Computed values

Within r2SCAN, NdNiAl (space group Pnma) is found to have a ρ of 6.62 g/cc, an energy relative to the most stable decomposition products of 0 meV atom⁻¹ and a density of states at the Fermi level of 0.41 per eV per atom.
Tl$_2$HgO$_2$ (space group I4/mmm) was studied in r²SCAN+rVV10, where its ρ equals 10.15 g/cc, its energy relative to the most stable decomposition products equals 140 meV atom⁻¹ and its cohesion energy equals 2.73 eV/atom.
Within r2SCAN, Cs$_2$SrH$_4$ (space group I4/mmm) is found to have a ρ of 3.23 g/cc, an energy relative to the most stable decomposition products of 14 meV atom⁻¹ and a cohesion energy of 2.20 eV/atom.
NaAu(IO$_3$)$_4$ (space group C2) was studied in r2SCAN, where its ρ equals 5.28 g/cc, its energy relative to the most stable decomposition products equals 15 meV atom⁻¹ and its cohesion energy equals 2.85 eV/atom.
Within PBE, LiBa2MgSi2 (space group P-4m2) is found to have a ρ of 3.57 g/cc, an energy relative to the most stable decomposition products of 45 meV atom⁻¹, a cohesion energy of 2.99 eV/atom and a density of states at the Fermi level of 0.56 per eV per atom.
Within r2SCAN, Co$_2$Al$_5$ (space group P6$_3$/mmc) is found to have a ρ of 4.45 g/cc, an energy relative to the most stable decomposition products of -17 meV atom⁻¹, a cohesion energy of 4.32 eV/atom and a density of states at the Fermi level of 0.12 per eV per atom. In experiments on it, the density is 4.329 g/cm³ (X-ray).
Within r2SCAN, Ba2AuGa (space group Amm2) is found to have a ρ of 6.54 g/cc, an energy relative to the most stable decomposition products of 52 meV atom⁻¹, a cohesion energy of 3.17 eV/atom and a density of states at the Fermi level of 0.64 per eV per atom.
Within PBE, Th$_2$GeS (space group P4/nmm) is found to have a ρ of 9.13 g/cc, a cohesion energy of 6.14 eV/atom and a density of states at the Fermi level of 0.65 per eV per atom.